First-principles data

With r²SCAN+rVV10, we obtain for anti-Ruddlesden–Popper Ca$_4$As$_2$O a formation energy of -1.98 eV per atom. As measured, ZnGeP2 (I-42d) has a formation enthalpy of -0.251 eV/atom. Calculations on chalcopyrite-type ZnGeP$_2$ with r2SCAN yield a formation energy of -0.29 eV per atom.